With the study of doping limits (r2SCAN+rVV10, against HSE06's band edges), we obtain for RbYTe2 (space group #194) a n-type doping limit below the conduction-band bottom of -0.99 eV, a p-type doping limit above the valence-band top of -0.59 eV and a lower doping limit of -0.99 eV. With the study of doping limits (r2SCAN+rVV10, against HSE06's band edges), we obtain for Sb2AsS2 (space group C2/m) a n-type doping limit below the conduction-band bottom of 0.05 eV and a p-type doping limit above the valence-band top of -0.30 eV. With the study of doping limits (r2SCAN+rVV10, against HSE06's band edges), we obtain for CuAlGeTe4 (space group #82) a n-type doping limit below the conduction-band bottom of 0.10 eV, a p-type doping limit above the valence-band top of 0.19 eV and a lower doping limit of 0.10 eV. Calculations on Cu2BeSiTe4 (space group I-42m) with the study of doping limits (r2SCAN, against HSE06's band edges) yield a n-type doping limit below the conduction-band bottom of 0.695 eV and a p-type doping limit above the valence-band top of -0.25 eV.